Computed values

According to DFT-PBEsol, ordered TiGe0.5Si0.5 (Pmma) has a lowest optical phonon at the zone centre (negative if imaginary) of 83.19 cm⁻¹, an electron-phonon coupling constant λ of 0.233 and an electrons' mean free path at 300 K of 7.945 nm.

In the lab, CaSeO4 (phase not stated) shows a formation enthalpy of -1112.1 kJ/mol (powder, 298 K, solution calorimetry). At the DFT-PBEsol level, calcium selenate (Pmn21) shows an energy of formation of -1.7 eV per atom.

According to SOGGA, Pb4SiGe3 (Pmm2) (remark: doubtful: it relaxed to a cell whose proportions differ from the given one's by over 8%) has a theoretical band gap of 0.0 eV.

According to DFT-r2SCAN, AsCuY (P63/mmc) has a resistivity from phonons at 300 K (in the basal plane) of 34.15 μΩ cm, a resistivity from phonons at 300 K (along c) of 50.90 μΩ cm, an electron-phonon coupling constant λ of 0.446 and an electrons' mean free path at 300 K of 4.633 nm.

According to AM05, ordered AgCl0.75Br0.25 (Pm-3m) has a static permittivity of 16.

According to DFT-HSE06, Al4AsSb3 (P-4m2) (-1% uniaxial strain along [100]) has a theoretical smallest direct gap of 1.511 eV.

At the DFT-PBEsol level, Mg5Zr3 (I4/mmm) shows a lowest optical phonon at the zone centre (negative if imaginary) of 105.3 cm⁻¹.

At the DFT-PBEsol level, Cd4Se3SnTe2 (R3m) shows an energy of formation of -0.4 eV per atom.

At the DFT-PBEsol level, NiRhScSi2 (I-4m2) (remark: without LO-TO splitting) shows a top optical phonon of 512 cm⁻¹.

According to HSEsol, Al2Co9Ga (Immm) (remark: doubtful: the cell isn't fully relaxed) has a density of states within about 0.4 eV of the Fermi level of 0.274 states/eV per atom, a spin polarisation near the Fermi level of -15.94 %, a largest spin moment on one atom of 2.353 μB and an energy of mixing from Co3Al and Co3Ga in the Fm-3m structure of -10.59 meV/atom.

At the optB88-vdW level, Cd5Cu (P-3m1) (on the lattice of Ag5Cu) shows a density of states within about 0.2 eV of the Fermi level of 0.264 states/eV per atom.

At the DFT-PBEsol level, CaHfN2 (I-42d) (remark: without LO-TO splitting) shows a top optical phonon of 763 cm⁻¹.

At the DFT-r2SCAN level, B3BiP2 (P3m1) shows an energy of formation of 0.2 eV per atom.

According to DFT (LDA), Al2NP (P3m1) (at 1.5 GPa) has a volume of 15 Å³ per atom.

According to MACE-MPA-0 (machine-learned potential), NbO3Pb (Pm-3m) has a bulk modulus of 176 GPa.

According to MACE-MPA-0 (machine-learned potential), Mg2O7SrTi2 (Imm2) has a lowest optical phonon at the zone centre (negative if imaginary) of -119.1 cm⁻¹.

At the PET-OMAD-S (machine-learned potential) level, GaIn4P3Sb2 (R3m) shows an elastic constant C44 of 20.71 GPa, a Poisson's ratio (Hill average) of 0.315, a Vickers hardness (empirical estimate) of 3.380 GPa, a longitudinal speed of sound in a polycrystal of 3.996 km/s, a transverse speed of sound in a polycrystal of 2.078 km/s and an elastic Debye temperature of 228.8 K.

At the HSE06+D3(BJ) level, Hf3SeTe (Cmcm) shows a volume of 22 Å³ per atom.

At the DFT-PBEsol level, Co3PtRu2V2 (Fmmm) shows a longitudinal speed of sound in a polycrystal of 6.640 km/s, a transverse speed of sound in a polycrystal of 3.797 km/s and an elastic Debye temperature of 547.2 K.

At the PET-MAD-S 1.6 (machine-learned potential) level, Au4Bi4SiSn (Pm) (-0.75% (001) biaxial strain) (remark: without LO-TO splitting) shows a top optical phonon of 330 cm⁻¹.

In experiments on unstrained Cu3S4Sb (famatinite, I-42m), the band gap is 0.74 eV (298 K). At the DFT-HSE06 level, famatinite Cu3S4Sb (uniaxial strain ∥ [100]: -2%) (remark: doubtful) shows a theoretical smallest direct gap of 0.777 eV.

At the DFT-PBEsol level, NbRh4Sn2V (Cmmm) (remark: not the ground state) shows a net moment of 0.2 μB per atom.

At the DFT-r2SCAN level, CsRbMg3SiAs4 (P2) shows a static permittivity of 12.

At the r²SCAN+D3(BJ)-ATM level, NSiVW (Pmm2) shows a volume of 12 Å³ per atom.